Within PET-MAD-S 1.6 (machine-learned potential), a neutral B interstitial in Pt (space group Fm-3m) (27-atom cell, from the pure elements) is found to have a defect formation enthalpy ΔHf of -0.73 eV.
Within PBE, WMoN (space group I41md) is found to have a density of electronic states g(E) within roughly 0.2 eV on either side of the Fermi level of 0.619 states/eV per atom.
Within LDA, Mn substituting for Ti (next to 5 N) in TiNbCN (space group P-6m2) (16.7% Mn) is found to have a density of electronic states g(E) within roughly 0.4 eV on either side of the Fermi level of 0.488 states/eV per atom, a spin polarisation near the Fermi level of -8.39 % and a largest single-site spin moment (m_max) of 2.588 μB.
Within PBEsol, a neutral Al vacancy (VAl) (next to 4 As) in Al3As2Sb (space group P3m1) (24-atom host supercell) is found to have an average outward relaxation of the first-neighbor shell around the defect of -0.192 Å and a maximum change in position of a host atom of 0.226 Å.